CsLiMgO2 (C2/m); HSE06 hybrid DFT; theoretical smallest direct gap 5.069 eV